{"formula": "Ti2AlC", "sg": "P63/mmc", "case": "Bi on C's site", "xc": "optB86b-vdW on r²SCAN geometries", "remark": "not checked against measurements", "solution energy of Bi relative to bulk Bi and diamond [eV]": 8.06}
{"formula": "Co atom inserted into amorphous Si4O5N2", "case": "defect charge +3, EF at mid-gap, mean over cells (lowest-energy site in each)", "xc": "HSE06 on r²SCAN geometries", "remark": "not checked against measurements; a learned potential made the glass; charge or spin leaves the guest in some cells; an electronic state is unsure", "solution energy referenced to the isolated Co atom [eV]": 2.86}
{"formula": "Nb4N3", "sg": "I4/mmm", "case": "Sn on N's site, the lowest of the inequivalent sites", "xc": "RPBE on r²SCAN geometries", "remark": "not checked against measurements", "solution energy of Sn relative to bulk Sn and N2 [eV]": 8.99}
{"formula": "NbC", "sg": "Fm-3m, no. 225", "case": "Zn_i", "xc": "r²SCAN", "remark": "not checked against measurements", "heat of solution of Zn from bulk zinc [eV]": 6.89}
{"formula": "Al2Pt", "sg": "Fm-3m, no. 225", "case": "Mn_Pt", "xc": "optB86b-vdW on r²SCAN geometries", "remark": "not checked against measurements", "defect formation energy of dissolved Mn, chemical potentials fixed by bulk Mn and bulk Pt [eV]": 3.23}
{"formula": "amorphous phase of GeSe", "case": "one Ar atom, deepest energy well in a single cell, centered 2.19 Å from the closest atom of the undisturbed matrix, with a closest contact of 3.14 Å between Ar and Se", "xc": "rev-vdW-DF2 on r²SCAN+rVV10 geometries", "remark": "not checked against measurements; a learned potential made the glass; bonds of the glass change", "energy of solution from the gas phase (negative if energetically favourable) [eV]": 0.50}
{"formula": "TiSi2", "sg": "Fddd, no. 70", "case": "I_i, most stable configuration, I on the site of a displaced Si atom, 5 Ti and 10 Si neighboring I, host Si left off lattice positions, I from HI with H2 evolution", "xc": "PBEsol on rescaled r²SCAN geometries", "remark": "not checked against measurements; the small cell strains the interstitial, raising its energy", "E_sol (no ZPE) [eV]": 4.55, "solution energy with zero-point vibrational energy (ZPVE) evaluated at the r2SCAN level [eV]": 4.57}
{"formula": "TaN", "sg": "P-62m, no. 189", "case": "Zn_N", "xc": "PBEsol on r²SCAN geometries", "remark": "not checked against measurements; may not be converged with the cell's size", "solution energy of Zn relative to bulk Zn and N2 [eV]": 8.03}